formula  symmetry  case  method  remark  result
SiC  P63mc  Nb on Si's site at the Si core of the Frank partial of vacancy type, 4H polytype, Burgers vector 1/4[0001], line along ⟨11-20⟩, fault plane (0001), lowest core structure found, one defect per 12.3 Å of line  DFT (r2SCAN)  this method missed its lab check in Si  defect–dislocation binding energy at E_F = E_V + 0.57 eV, positive for attraction 1.32 eV; defect–dislocation binding energy at E_F = E_V + 1.74 eV, positive for attraction 1.80 eV
GaAs  F-43m  Bi on As's site at the As core of the Frank partial of vacancy type, Burgers vector 1/3⟨111⟩, line along ⟨110⟩, fault plane (111), lowest core structure found, one defect per 16.0 Å of line  dielectric-dependent r2SCAN hybrid on r2SCAN geometries  the same calculation in r2SCAN missed its lab check in Si; the clean core has a lower form, which was corrected for  binding energy to the dislocation in charge state 0 (positive = attractive) 0.82 eV
Si  Fd-3m  Al on Si's site at the perfect 60° dislocation, Burgers vector 1/2⟨110⟩, line along ⟨110⟩, glide plane (111), core structure: glide set, with a 5/7 ring and its core atoms paired along the line, one defect per 15.4 Å of line  DFT (r2SCAN)  this method missed its lab check  defect–dislocation binding energy at E_F = E_V + 0.21 eV, positive for attraction 0.80 eV; defect–dislocation binding energy at E_F = E_V + 0.34 eV, positive for attraction 0.80 eV
Ge (germanium)  Fd3̄m  Te on Ge's site at the perfect screw dislocation, Burgers vector 1/2⟨110⟩, line along ⟨110⟩, core structure: glide set, reconstructed with a double period, one defect per 16.1 Å of line  HSE06 on r2SCAN geometries  the same calculation in r2SCAN missed its lab check in Si; the clean core has a lower form, which was corrected for; an electronic state is unsure  E_b to the dislocation, attraction positive, E_F − E_VBM = 48% of E_g, q = 0 at the core and +2 in the bulk 1.04 eV; binding energy to the dislocation in charge state +1 (positive = attractive) 1.11 eV
InP (indium(III) phosphide)  F4̄3m  In vacancy at the P core of the Lomer edge dislocation, Burgers vector 1/2⟨110⟩, line along ⟨110⟩, glide plane (001), core structure: 5/7 ring, one defect per 16.7 Å of line  HSE06 on r2SCAN geometries  the same calculation in r2SCAN missed its lab check in Si; includes the potential of a charged line, which depends on the cell; the crystal between the cell's cores is strongly sheared; a neighbour fills the vacancy at the core or in the bulk  defect–dislocation binding energy at E_F = E_V + 0.44 eV, positive for attraction 2.28 eV; defect–dislocation binding energy at E_F = E_V + 0.91 eV, positive for attraction 2.28 eV